First-principles data

V5Pd (C2/m, #12)
functional: SevenNet-l3i5 (machine-learned potential)
lowest zone-center optical phonon frequency (negative if imaginary): 73.89 cm-1

LiBH4 (lithium borohydride) (Ama2, #40), neutral Li vacancy, 48 atoms/cell
functional: TASK
remark: doubtful
total spin moment per cell: 0.998 Bohr magnetons